{"formula": "SrH2PbO2BrCl", "sg": "Cm", "case": "+3% uniaxial strain along [100]", "xc": "GGA-PBEsol", "lowest zone-centre optic mode frequency (negative when imaginary) [1/cm]": 46.16, "ε_∞ (isotropic average)": 3.887, "direction-averaged n(0)": 1.972}
{"formula": "Sr5EuMg2Ag4", "sg": "I4/mmm", "xc": "SevenNet-l3i5 (machine-learned potential)", "lowest zone-centre optic mode frequency (negative when imaginary) [1/cm]": 37.19}
{"formula": "dicopper tin trisulfide (Cu2SnS3)", "sg": "Cc", "case": "uniaxially strained by +1% along [001]", "xc": "GGA-PBEsol", "lowest zone-centre optic mode frequency (negative when imaginary) [1/cm]": 56.61}
{"formula": "Ta3Cu", "sg": "Pm-3n", "xc": "LDA", "lowest zone-centre optic mode frequency (negative when imaginary) [1/cm]": 72.42}
{"formula": "Fr2AgAsCl6", "sg": "Fm-3m", "xc": "r²SCAN", "lowest zone-centre optic mode frequency (negative when imaginary) [1/cm]": 41.42, "ε_∞ (isotropic average)": 4.516, "direction-averaged n(0)": 2.125, "signed birefringence (n_ε − n_ω)": 0.000}
{"formula": "orthorhombic perovskite barium metatitanate", "case": "under +0.75% shear between [001] and [010]", "xc": "GGA-PBEsol", "lowest zone-centre optic mode frequency (negative when imaginary) [1/cm]": -68.80, "ε_∞ (isotropic average)": 6.054, "direction-averaged n(0)": 2.461, "experimental value": "unstrained BaTiO3 (P4mm): electronic permittivity = 5.8 (from n squared); unstrained BaTiO3 (orthorhombic, Amm2): refractive index = 2.395 (at 589 nm, least principal value)"}
{"formula": "LaRhPoO6", "sg": "P312", "xc": "PET-MAD-S 1.6 (machine-learned potential)", "lowest zone-centre optic mode frequency (negative when imaginary) [1/cm]": 104.8}
{"formula": "CsCo2P2", "sg": "I4/mmm", "xc": "SevenNet-0 (machine-learned potential)", "lowest zone-centre optic mode frequency (negative when imaginary) [1/cm]": 58.05}